DFT results

With DFT (PBEsol), we obtain for Li incorporated on the Fe sublattice (Li_Fe) (8-fold site) in η-Fe5Si3 (10% Li) a density of electronic states g(E) within roughly 0.4 eV on either side of the Fermi level of 0.807 states/eV per atom, a spin polarisation near the Fermi level of -20.98 %, a total spin moment m_s of the cell of 10.94 μ_B and a maximum site-projected spin moment of 1.501 μ_B. With mBEEF, we obtain for NbRh [No. 123] a density of electronic states g(E) within roughly 0.4 eV on either side of the Fermi level of 0.850 states/eV per atom. With HSE06 hybrid DFT, we obtain for Ag2Au [No. 70] a density of electronic states g(E) within roughly 0.4 eV on either side of the Fermi level of 0.243 states/eV per atom. Calculations on Na substituting for Sr in SrYIr4 [F-43m] (1 in 4) with DFT (PBEsol) yield a density of electronic states g(E) within roughly 0.4 eV on either side of the Fermi level of 0.704 states/eV per atom. Calculations on LaY2Ni4Zn2 [C2/m] with HSE06 hybrid DFT yield a density of electronic states g(E) within roughly 0.4 eV on either side of the Fermi level of 0.489 states/eV per atom. Calculations on Pb substituting for Si in SrAgCuSi2 [I-4m2] (1 in 10) with DFT (PBEsol) yield a density of electronic states g(E) within roughly 0.4 eV on either side of the Fermi level of 0.328 states/eV per atom. Calculations on neutral Cr on the Nb site (Cr_Nb) in CrMoN4Nb2 [No. 12] (32-atom cell) with HSE06 hybrid DFT yield a density of electronic states g(E) within roughly 0.4 eV on either side of the Fermi level of 0.161 states/eV per atom, a spin polarisation near the Fermi level of 20.32 %, a total spin moment m_s of the cell of 1.053 μ_B and a maximum site-projected spin moment of 2.584 μ_B. With SG4, we obtain for Cd incorporated on the Rh sublattice (Cd_Rh) in L10 RhV (1 in 16) a density of electronic states g(E) within roughly 0.4 eV on either side of the Fermi level of 1.018 states/eV per atom.